[rVV10] Pt₃SnSe₈ in C2/m, neutral platinum self-interstitial, pure-element reservoirs, 24-atom supercell (remark: doubtful: it relaxed to a cell whose proportions differ from the given one's by over 8%): defect formation enthalpy ΔHf = 1.15 eV
[PET-OMat-S (machine-learned potential)] SnSc₂As in R3̄m, neutral scandium antisite on the arsenic site, pure-element reservoirs, 28-atom supercell: defect formation enthalpy ΔHf = 5.16 eV
[PET-OMAD-S (machine-learned potential)] Au₄Ba₃ in R3̄, neutral vacant barium site, Au-rich limit, 28-atom supercell: defect formation enthalpy ΔHf = 0.38 eV
[HSE] Mn₆Ge₂P in P6̄2m, neutral manganese antisite on the germanium site, pure-element reservoirs, 27-atom supercell (remark: doubtful: it includes the strain energy of another functional's geometry): defect formation enthalpy ΔHf = 2.11 eV
[GGA-PBEsol] Ca2CoNi3P4 in P-4m2, neutral Co vacancy, 40-atom cell, from the pure elements: defect formation enthalpy ΔHf = 1.10 eV
[SCAN] SnIn₂MgO₆ in R3, neutral magnesium antisite on the tin site, pure-element reservoirs, 40-atom supercell (remark: doubtful: it includes the strain energy of another functional's geometry): defect formation enthalpy ΔHf = 2.41 eV
[r²SCAN] SnZnCu₂O₄ in C2/m, neutral vacant tin site, pure-element reservoirs, 32-atom supercell (remark: doubtful): defect formation enthalpy ΔHf = 6.63 eV
[SevenNet-l3i5 (machine-learned potential)] RuLaBa₂O₆ in R3̄, neutral vacant oxygen site, pure-element reservoirs, 30-atom supercell (remark: not the ground state): defect formation enthalpy ΔHf = 3.33 eV